Within GGA-PBEsol, Al1 Ga3 P2 Sb2 (R3m, no. 160) (-1.2% axial strain in the [11-20] direction) (remark: without LO-TO splitting) is found to have a highest phonon wavenumber at q = 0 (without LO–TO splitting) of 428 cm^-1.

Ag1 Cs1 H3 (I4/mmm, no. 139) was studied in r²SCAN, where its bulk modulus K equals 13 GPa.

Within r²SCAN, LiMgPtSn (F-43m) is found to have a density of states within about 0.2 eV of the Fermi energy of 0.260 states/eV per atom, an average band velocity magnitude at E_F of 10.14 10⁵ m/s, an unscreened plasma energy averaged over polarisation directions of 6.639 eV and a (ρλ)_avg over directions of 11.89 10⁻¹⁶ Ω m².

Within SCAN, YCuC2 (Amm2) is found to have a density of states within about 0.2 eV of the Fermi energy of 0.204 states/eV per atom and an average band velocity magnitude at E_F of 5.579 10⁵ m/s.

Within vdW-DF-C09, Bi1 Br3 I3 Na2 Tl1 (P1, no. 1) is found to have an electron effective mass m* of 1.06 mₑ.

Within PET-OMAD-S+D3(BJ) (machine-learned potential), Li1 Pb1 Rh1 Zr1 (F-43m, no. 216) is found to have a bulk modulus K of 135 GPa.

C1 Si1 Ti2 (P4/mmm, no. 123) (-0.5% axial strain in the [100] direction) was studied in SevenNet-l3i5 (machine-learned potential) (remark: without LO-TO splitting), where its highest phonon wavenumber at q = 0 (without LO–TO splitting) equals 527 cm^-1.

Within r²SCANh, Hg3 Pb1 Se3 Te1 (Cm, no. 8) is found to have a computed minimum direct energy gap of 1.574 eV.

Within LDA, t-HfO2 (+3% axial strain in the [001] direction) is found to have a strain-induced change in total energy of 9.293 meV/atom and an applied uniaxial stress (σ > 0 for tension) of 8.783 GPa.

Within GGA-PBEsol, C5 Si3 Ti2 (P3m1, no. 156) (keeping the W2Si3C5 lattice) is found to have a computed minimum direct energy gap of 0.392 eV.

Within PBEsol0, La1 O1 Te1 (I4/mmm, no. 139) is found to have a computed minimum direct energy gap of 1.866 eV.

S2 Sc2 Te1 (Immm, no. 71) was studied in r²SCAN (remark: without LO-TO splitting), where its highest phonon wavenumber at q = 0 (without LO–TO splitting) equals 330 cm^-1.

Br6 Ge1 K2 Pb1 (R3, no. 146) (at 3 GPa) was studied in HSE, where its unit-cell edge length a equals 7.840 Å, its c lattice constant equals 17.93 Å, its density equals 4.372 g/cm3, its mean nearest-neighbor separation equals 2.833 Å, its shortest Pb–neighbor distance in the first coordination shell equals 2.920 Å and its longest Pb–X distance (X = first-shell neighbor) equals 2.951 Å.

Within LDA, Cl6 In1 Sb1 (P312, no. 149) is found to have a computed minimum direct energy gap of 2.894 eV.

Within r²SCAN+D3(BJ), Br1 I2 Sc1 (C2/m, no. 12) (at 3 GPa) is found to have a lowest optical phonon frequency at Γ (imaginary shown as negative) of 49.76 cm^-1.

Within LDA, Au2CuZn4 (R-3m) is found to have a computed E_gap of 0.0 eV.

Within HSE, cubic PbMoO3 is found to have an average volume per atom of 13 Å^3/atom.

Ga2 Mo1 Ta2 V1 (P-4m2, no. 115) was studied in HSE, where its density of states within about 0.2 eV of the Fermi energy equals 0.264 states/eV per atom.

O1 Sn1 Zr3 (Pm-3m, no. 221) was studied in r²SCAN, where its density equals 7.470 g/cm3, its mean nearest-neighbor separation equals 2.433 Å, its unit-cell edge length a equals 4.494 Å and its mean distance between the tin site and the 12 closest atoms equals 3.178 Å.

Within GGA-PBEsol, omega-phase Nb (+1.5% axial strain in the [1-100] direction) is found to have a computed E_gap of 0.0 eV. Measurements on unstrained Nb (Im-3m) find a band gap of 0 eV (a metal, no gap).

Within GGA-PBEsol, Co3 Ni2 Pd1 (P-6m2, no. 187) ((11-20) plane strained biaxially by -1%) is found to have an average volume per atom of 11 Å^3/atom.

Within PBE0, half-Heusler TaRhSn ((001) plane strained biaxially by +4.5%) is found to have a computed E_gap of 1.9 eV.

Co1 Fe1 Si4 (I422, no. 97) was studied in LDA, where its computed E_gap equals 0.0 eV.

SrCdBiF (P4/nmm) (+2% uniaxial strain along [110], other dimensions held) was studied in r²SCAN, where its lowest optical phonon frequency at Γ (imaginary shown as negative) equals 39.18 cm^-1.